{"formula": "Al", "sg": "Fm-3m", "case": "cleavage through a sheet of Si on Al sites in the (111) plane, 3.63 Si per nm² or 1 per 4 primitive cells of the plane, neutral cell, cut between atomic planes 2.30 Å apart", "xc": "r2SCAN+rVV10 on r2SCAN geometries", "remark": "not checked against measurements", "change in the rigid work of separation per Si atom (from the pure crystal's) [eV]": -0.12, "peak traction (in rigid separation, estimated at r2SCAN's peak opening) [GPa]": 13.5, "relative change in the peak traction (from the pure crystal's, estimated at r2SCAN's peak opening) [%]": -3.6}